First-principles data

GGA-PBEsol run on tetragonal SnAuCo₂ (P4/mmm) finished: cell parameter a = 3.993 Å, c-axis length = 3.521 Å, mass per unit volume = 12.83 g cm⁻³, average nearest-neighbour interatomic distance = 2.662 Å, shortest Au nearest-neighbour distance = 2.662 Å, longest Au–X distance (X = first-shell neighbor) = 2.823 Å
HSE06+D3 run on CClN (I4mm), at 1.5 GPa finished: cell parameter a = 4.738 Å, c-axis length = 5.550 Å, mass per unit volume = 1.638 g cm⁻³, average nearest-neighbour interatomic distance = 1.304 Å, shortest Cl nearest-neighbour distance = 1.599 Å, longest Cl–X distance (X = first-shell neighbor) = 1.599 Å